First-principles data

With r2SCAN, we obtain for ScFe6Ge4 (space group R-3m, rhombohedral) a partial DOS of Sc 3d states at EF per eV and Sc atom of 0.44, a partial DOS of Fe 3d states at EF per eV and Fe atom of 0.29, a partial DOS of Ge 4s states at EF per eV and Ge atom of 0.018 and a partial DOS of Ge 4p states at EF per eV and Ge atom of 0.12.
With r2SCAN, we obtain for vanadium diantimonide (space group Fddd, orthorhombic) a partial DOS of V 3d states at EF per eV and V atom of 0.69, a partial DOS of Sb 5s states at EF per eV and Sb atom of 0.020 and a partial DOS of Sb 5p states at EF per eV and Sb atom of 0.14.
With r2SCAN, we obtain for rock-salt protactinium monocarbide a partial DOS of Pa 6d states at EF per eV and Pa atom of 0.38, a partial DOS of Pa 5f states at EF per eV and Pa atom of 0.88 and a partial DOS of C 2p states at EF per eV and C atom of 0.23.
With r2SCAN, we obtain for Co3Ga2Al2 (space group R-3m, rhombohedral) a partial DOS of Co 3d states at EF per eV and Co atom of 0.75, a partial DOS of Ga 4s states at EF per eV and Ga atom of 0.024, a partial DOS of Ga 4p states at EF per eV and Ga atom of 0.19 and a partial DOS of Al 3p states at EF per eV and Al atom of 0.14.
Calculations on BaZnSn (space group P63/mmc, hexagonal) with r2SCAN yield a partial DOS of Ba 5d states at EF per eV and Ba atom of 0.33, a partial DOS of Zn 3d states at EF per eV and Zn atom of 0.003, a partial DOS of Sn 5s states at EF per eV and Sn atom of 0.004 and a partial DOS of Sn 5p states at EF per eV and Sn atom of 0.17.
Calculations on Nb3VRu2 (space group Cmmm, orthorhombic) with r2SCAN yield a partial DOS of Nb 4d states at EF per eV and Nb atom of 0.34, a partial DOS of V 3d states at EF per eV and V atom of 0.65 and a partial DOS of Ru 4d states at EF per eV and Ru atom of 0.30.
Calculations on PuFeC2 (space group P4/nmm, tetragonal) with r2SCAN yield a partial DOS of Pu 6d states at EF per eV and Pu atom of 0.22, a partial DOS of Pu 5f states at EF per eV and Pu atom of 1.02, a partial DOS of Fe 3d states at EF per eV and Fe atom of 0.38 and a partial DOS of C 2p states at EF per eV and C atom of 0.072.
With r2SCAN, we obtain for LaRhAuSi2 (space group I-4m2, tetragonal) a partial DOS of La 5d states at EF per eV and La atom of 0.68, a partial DOS of La 4f states at EF per eV and La atom of 0.086, a partial DOS of Rh 4d states at EF per eV and Rh atom of 1.17, a partial DOS of Au 5d states at EF per eV and Au atom of 0.21 and a partial DOS of Si 3p states at EF per eV and Si atom of 0.38.
Calculations on NbNiIn (space group I4mm, tetragonal) with r2SCAN yield a partial DOS of Nb 4d states at EF per eV and Nb atom of 1.23, a partial DOS of Ni 3d states at EF per eV and Ni atom of 0.79, a partial DOS of In 5s states at EF per eV and In atom of 0.035 and a partial DOS of In 5p states at EF per eV and In atom of 0.18.
With r²SCAN+rVV10, we obtain for Sn4AsSe7 (space group Cm, monoclinic) a partial DOS of Sn 5s states at EF per eV and Sn atom of 0.24, a partial DOS of Sn 5p states at EF per eV and Sn atom of 0.056, a partial DOS of As 4s states at EF per eV and As atom of 0.085, a partial DOS of As 4p states at EF per eV and As atom of 0.22 and a partial DOS of Se 4p states at EF per eV and Se atom of 0.33.
Calculations on TaNiTe5 (space group Cmcm, orthorhombic) with r²SCAN+rVV10 yield a partial DOS of Ni 3d states at EF per eV and Ni atom of 0.24, a partial DOS of Ta 5d states at EF per eV and Ta atom of 0.25, a partial DOS of Te 5s states at EF per eV and Te atom of 0.009 and a partial DOS of Te 5p states at EF per eV and Te atom of 0.25.
Calculations on LiSmGe (space group P-62m) with r2SCAN yield a partial DOS of Sm 5d states at EF per eV and Sm atom of 0.037, a partial DOS of Ge 4s states at EF per eV and Ge atom of 0.00 and a partial DOS of Ge 4p states at EF per eV and Ge atom of 0.046.
Calculations on W2Rh2Pt (space group C2/c, monoclinic) with r2SCAN yield a partial DOS of W 5d states at EF per eV and W atom of 0.75, a partial DOS of Rh 4d states at EF per eV and Rh atom of 0.55 and a partial DOS of Pt 5d states at EF per eV and Pt atom of 0.37.
With r2SCAN, we obtain for CoNi8Cu2 (space group C2/m) a partial DOS of Co 3d states at EF per eV and Co atom of 1.03, a partial DOS of Ni 3d states at EF per eV and Ni atom of 0.90 and a partial DOS of Cu 3d states at EF per eV and Cu atom of 0.22.
With r2SCAN, we obtain for Nb2RhIr5 (space group Pbam) a partial DOS of Nb 4d states at EF per eV and Nb atom of 0.18, a partial DOS of Rh 4d states at EF per eV and Rh atom of 0.34 and a partial DOS of Ir 5d states at EF per eV and Ir atom of 0.32.
Calculations on CsBaHg4 (space group P6/mmm, hexagonal) with r2SCAN yield a partial DOS of Ba 5d states at EF per eV and Ba atom of 1.06 and a partial DOS of Hg 5d states at EF per eV and Hg atom of 0.008.
With r2SCAN, we obtain for Mg2Ag5Ga (space group Pbam, orthorhombic) a partial DOS of Ag 4d states at EF per eV and Ag atom of 0.040, a partial DOS of Ga 4s states at EF per eV and Ga atom of 0.10 and a partial DOS of Ga 4p states at EF per eV and Ga atom of 0.54.
With r2SCAN, we obtain for YMg3Pd4 (space group P4/mmm, tetragonal) a partial DOS of Y 4d states at EF per eV and Y atom of 0.51 and a partial DOS of Pd 4d states at EF per eV and Pd atom of 0.13.
With r2SCAN, we obtain for ordered Hf0.5Ti0.5V2 (space group F-43m, cubic) a partial DOS of Hf 5d states at EF per eV and Hf atom of 1.02, a partial DOS of Ti 3d states at EF per eV and Ti atom of 2.01 and a partial DOS of V 3d states at EF per eV and V atom of 0.94.
Calculations on Ba2SrCaAu (space group P4/mmm, tetragonal) with r2SCAN yield a partial DOS of Ba 5d states at EF per eV and Ba atom of 0.80, a partial DOS of Sr 4d states at EF per eV and Sr atom of 0.56, a partial DOS of Ca 3d states at EF per eV and Ca atom of 0.52 and a partial DOS of Au 5d states at EF per eV and Au atom of 0.026.
With r2SCAN, we obtain for Y2Au3Al4Si2 (space group Cmmm, orthorhombic) a partial DOS of Y 4d states at EF per eV and Y atom of 0.57, a partial DOS of Au 5d states at EF per eV and Au atom of 0.055, a partial DOS of Al 3p states at EF per eV and Al atom of 0.27 and a partial DOS of Si 3p states at EF per eV and Si atom of 0.15.
With r2SCAN, we obtain for zinc monoarsenide (space group P-1, triclinic) a partial DOS of Zn 3d states at EF per eV and Zn atom of 0.002, a partial DOS of As 4s states at EF per eV and As atom of 0.007 and a partial DOS of As 4p states at EF per eV and As atom of 0.064.
With r²SCAN+rVV10, we obtain for HgSb2 (space group Cmcm, orthorhombic) a partial DOS of Hg 5d states at EF per eV and Hg atom of 0.017, a partial DOS of Sb 5s states at EF per eV and Sb atom of 0.036 and a partial DOS of Sb 5p states at EF per eV and Sb atom of 0.38.
With r2SCAN, we obtain for ScZr3N (space group P21/c) a partial DOS of Sc 3d states at EF per eV and Sc atom of 0.95, a partial DOS of Zr 4d states at EF per eV and Zr atom of 0.92 and a partial DOS of N 2p states at EF per eV and N atom of 0.11.
With r2SCAN, we obtain for Li4Gd3Si4 (space group Immm, orthorhombic) a partial DOS of Gd 5d states at EF per eV and Gd atom of 0.28, a partial DOS of Gd 4f states at EF per eV and Gd atom of 0.023 and a partial DOS of Si 3p states at EF per eV and Si atom of 0.28.
Calculations on Ca3MnGa3Ge2 (space group P-62m, hexagonal) with r2SCAN yield a partial DOS of Ca 3d states at EF per eV and Ca atom of 0.20, a partial DOS of Mn 3d states at EF per eV and Mn atom of 0.56, a partial DOS of Ga 4s states at EF per eV and Ga atom of 0.052, a partial DOS of Ga 4p states at EF per eV and Ga atom of 0.20, a partial DOS of Ge 4s states at EF per eV and Ge atom of 0.010 and a partial DOS of Ge 4p states at EF per eV and Ge atom of 0.41.
Calculations on IrPtGe2 (space group P21/m, monoclinic) with r2SCAN yield a partial DOS of Ir 5d states at EF per eV and Ir atom of 0.16, a partial DOS of Pt 5d states at EF per eV and Pt atom of 0.094, a partial DOS of Ge 4s states at EF per eV and Ge atom of 0.023 and a partial DOS of Ge 4p states at EF per eV and Ge atom of 0.11.
With r2SCAN, we obtain for ScZr2N2 (space group Immm, orthorhombic) a partial DOS of Sc 3d states at EF per eV and Sc atom of 0.78, a partial DOS of Zr 4d states at EF per eV and Zr atom of 0.88 and a partial DOS of N 2p states at EF per eV and N atom of 0.092.
With r2SCAN, we obtain for LaNi4Cu (space group Cmmm) a partial DOS of La 5d states at EF per eV and La atom of 0.30, a partial DOS of La 4f states at EF per eV and La atom of 0.041, a partial DOS of Ni 3d states at EF per eV and Ni atom of 0.81 and a partial DOS of Cu 3d states at EF per eV and Cu atom of 0.18.
Calculations on TaPtSi (space group P-62m, hexagonal) with r2SCAN yield a partial DOS of Ta 5d states at EF per eV and Ta atom of 1.10, a partial DOS of Pt 5d states at EF per eV and Pt atom of 0.23 and a partial DOS of Si 3p states at EF per eV and Si atom of 0.066.
With r2SCAN, we obtain for Pd8As2S (space group C2/m, monoclinic) a partial DOS of Pd 4d states at EF per eV and Pd atom of 0.38, a partial DOS of As 4s states at EF per eV and As atom of 0.11, a partial DOS of As 4p states at EF per eV and As atom of 0.40 and a partial DOS of S 3p states at EF per eV and S atom of 0.71.
With r²SCAN+rVV10, we obtain for BaPd2Bi2 (space group P4/nmm, tetragonal) a partial DOS of Ba 5d states at EF per eV and Ba atom of 0.50, a partial DOS of Pd 4d states at EF per eV and Pd atom of 0.34, a partial DOS of Bi 6s states at EF per eV and Bi atom of 0.045 and a partial DOS of Bi 6p states at EF per eV and Bi atom of 0.61.